DFT results

According to revPBE, CoPt3GeSi3 in Pm (-1.5% uniaxial strain along [100]) has a DOS within ~0.2 eV of EF of 0.306 states/eV per atom.

According to PBE+rVV10L, TiRuCoNi in F-43m, No. 216 has a DOS within ~0.2 eV of EF of 0.844 states/eV per atom, an average Fermi velocity of 1.550 10⁵ m/s, a spin polarization near EF of -63.28 % and a max. atomic spin moment ms of 1.808 μB.